{"compound": "MoOCl2 on O-precovered Mo(110) (6.2 O/nm²)", "system": "lateral cell area: 1.12 nm²", "method": "rev-vdW-DF2", "remark": "the layer rearranges into a higher form than its reference, and a lower one may exist; an adsorbed state may be short-lived", "shortest bond from adsorbate Mo to surface Mo [Å]": 2.43, "shortest bond from adsorbate Cl to surface Mo [Å]": 2.53, "shortest bond from adsorbate O to surface Mo [Å]": 2.11, "longest Mo-Cl bond length within the adsorbate [Å]": 2.73, "Mo-O bond length within the adsorbate [Å]": 1.92}